Computed values

At the rev-vdW-DF2 level, the band of the Si-O stretch of OH bonded to Hf and Si (one mode per cell) at the reacting site after the step O-Hf(NEtMe)(OH)2* + H2O → O-Hf(OH)3* + HNEtMe (earlier: Hf(NEtMe)4 binds at O-H and loses NEtMe as HNEtMe, then H2O replaces the grafted group's NEtMe with OH, releasing HNEtMe (twice)) on α-cristobalite SiO2(101) with 4.9 single silanols per nm² (1.6 nm² cell) (remark: not checked against measurements; the product may have lower forms) shows an infrared intensity I⊥ (per cell, field perpendicular to the surface plane) of 38 km/mol.

According to r2SCAN+rVV10, a surface O atom (bonded to 2 Hf, and to Si of the adsorbate; 0.1 Å above the adsorbate-free surface's top heavy atom) beside reacted SiF4 (split into F3Si (on Hf and O) and F (on Hf)) on bare monoclinic-phase HfO2 (001) substrate (θ = 0.95 nm⁻²) (remark: the surface is metastable, as it has a lower form; other products may be lower) has a min. O-Hf bond distance of 2.11 Å, a maximum bond distance r_max(O–Hf) of 2.35 Å and a surface–adsorbate O–Si bond length of 1.59 Å.